Computed values

1. Sr2Ru3O8 [C2/m, no. 12]: r2SCAN meta-GGA maximum on-site magnetic moment 1.06 μ_B, μ_0M_s 0.00 T, magnetic energy difference ΔE = E_other − EFM (lowest-energy other order) -75 meV per magnetic atom
2. SrGa5Si [P4/mmm, no. 123]: r2SCAN, for the best-conducting or the mean polarisation first plasmon energy Ep (best-conducting or mean polarisation) 12.91 eV
3. LaBi2Te4I [R3m, no. 160]: HSE06 with spin-orbit coupling proportion of conduction band edge spin polarization along one axis, HSE06 hybrid functional 50 %, HSE06 spin-splitting energy ΔE at the CBM 271 meV, bandgap calculated using HSE06 with SOC 0.26 eV, single-axis spin fraction at the valence band edge in HSE06 50 %, valence-band-edge spin splitting calculated with HSE06 155 meV, linear spin-splitting coefficient at the valence band maximum (HSE06) 1.91 eV Å
4. CsInSb2As2 [C2221], temperature: 300: r2SCAN+rVV10 largest eigenvalue of κ_lat (r2SCAN, phonon BTE, T = 300 K) 1.77 W m-1 K-1, isotropic average of the lattice thermal conductivity tensor at 300 K without isotopic disorder (phonon Boltzmann equation, r2SCAN meta-GGA) 1.14 W m-1 K-1, τ_4ph⁻¹/τ_tot⁻¹ for heat-carrying modes (r2SCAN-BTE, T = 300 K) 9.1 %, Λ at κ_cum/κL = 0.5 (r2SCAN phonon BTE, 300 K) 18.9 nm, BTE-calculated LTC along the a axis at 300 K using r2SCAN 1.77 W m-1 K-1, phonon thermal conductivity along b at 300 K from r²SCAN Boltzmann transport calculations 1.14 W m-1 K-1
5. MgGe3P2 [I-4m2, no. 119]: r2SCAN meta-GGA ΔEf -0.20 eV/atom
6. MgNiO2 [P4/mmm], temperature: 300: Boltzmann equation in r2SCAN+U average frequency-normalised phonon broadening at 300 K from r2SCAN+U Boltzmann transport calculations 1.00 %, coherence fraction κC/κL at 300 K (r2SCAN+U, BTE) 1.00 %
7. NaGdTi2O6 [Cmcm, no. 63]: r2SCAN, with HSE06's ε∞ max. Gamma-point phonon frequency (incl. LO/TO splitting) 832 1/cm
8. Cs3TaSb8 [C2, no. 5], (100) facet: r2SCAN meta-GGA surface energy 0.10 J/m²
9. CaMn2O3 [P-3m1]: r2SCAN+U ΔEf -2.39 eV/atom
10. AgBi2InS5 [C2/m]: HSE06 hybrid DFT calculated VBM–CBM gap 1.21 eV
11. Ta7Mo2Ga3 [P42/mmc, no. 131]: r2SCAN meta-GGA ΔEf -0.15 eV/atom
12. CdSb2 [I4122, no. 98], temperature: 600, bands: hse06, carriers: holes, doping: 19: perturbation theory (r2SCAN) ε∞ (AMSET input) 18.4
13. Te2Se [P21/c, no. 14]: r2SCAN meta-GGA bulk elastic modulus 13 GPa
14. ordered K1.5Na0.5Sn2O3 [R3, no. 146]: r2SCAN+rVV10 ΔEf -1.60 eV/atom
15. Co20Si3B6 [Fm-3m, no. 225]: r2SCAN meta-GGA calculated VBM–CBM gap 0.00 eV
16. Mg3TeSe2 [Cc]: Boltzmann equation in r2SCAN+rVV10 Wigner coherence term as a fraction of the total lattice thermal conductivity at 300 K (r2SCAN, Boltzmann transport) 1.19 %, ratio of maximum to minimum directional lattice thermal conductivity at 300 K from the Boltzmann transport equation with the r2SCAN functional 1.18, 300 K lattice thermal conductivity (LTC) in the lowest-κ direction from r2SCAN Boltzmann transport calculations 8.70 W m-1 K-1, mean phonon Γ/ω at 300 K (r2SCAN BTE) 0.71 %, average lattice thermal conductivity at 300 K from the Boltzmann transport equation with r2SCAN 9.65 W m-1 K-1, average lattice thermal conductivity at 300 K for a grain size of 20 nm (r2SCAN+rVV10) 2.4 W m-1 K-1